{"compound": "PbCaSr2Se4", "space_group": "P2/m", "method": "MACE-MPA-0 (machine-learned potential)", "formation energy [eV/atom]": -1.68}
{"compound": "GaIn5N6", "space_group": "P2", "system": "In-site Zn (Zn_In) (site 2 of 3), on 1 of 10 sublattice sites", "method": "r2SCANh", "calculated widest gap near the Fermi level [eV]": 0.524, "calculated gap between filled and empty levels [eV]": 0.000}
{"compound": "RbTlIn2I4", "space_group": "P2/m", "system": "neutral I vacancy (next to 3 In, 1 Rb and 2 Tl), 32-atom cell", "method": "DFT-PBEsol", "remark": "doubtful: the moment doesn't fit the electron count, so bands are partly filled on this k-mesh", "net spin moment of the cell [μB]": 0.676, "largest spin moment on one atom [μB]": 0.100}
{"compound": "VTiO4", "space_group": "Pca21", "method": "mBEEF", "remark": "doubtful: it includes the strain energy of another functional's geometry", "formation energy [eV/atom]": -2.95}
{"compound": "Sn2ZnMgTe4", "space_group": "Fmm2", "method": "DFT-PBEsol", "lattice constant a [Å]": 9.156, "lattice constant b [Å]": 9.156, "lattice constant c [Å]": 14.12, "density [g/cm³]": 4.698, "mean distance to the nearest neighbour [Å]": 2.775, "mean distance from Sn to its 4 nearest neighbours [Å]": 3.069}
{"compound": "PtRu4Sc5", "space_group": "P4/mmm", "system": "(101) slab, d_slab = 6.2 Å", "method": "DFT-PBEsol", "work function [eV]": 3.44}
{"compound": "cobalt", "system": "(0001) slab, roughly 10 angstroms thick", "method": "HISS", "density of states within about 0.2 eV of the Fermi level [states/eV per atom]": 0.189, "spin polarisation near the Fermi level [%]": -6.20, "largest spin moment on one atom [μB]": 2.079}
{"compound": "AlAu4", "space_group": "P213", "system": "(001) slab, d_slab = 6.9 Å", "method": "DFT-PBEsol", "work function [eV]": 4.93}